Calculated properties

Mo4NbSi (Amm2, #38), uniaxially strained by +2% along [001], zero transverse strain | r2SCAN (remark: without LO-TO splitting) | highest phonon wavenumber at q = 0 (without LO–TO splitting) 304 cm^-1
CaGa2O4 (P21) | HSE06 (remark: without LO-TO splitting) | highest phonon wavenumber at q = 0 (without LO–TO splitting) 791 cm^-1